[HSE06] bismuth manganese tin telluride (BiMnSn2Te5) (P21): theoretical band gap = 0.11 eV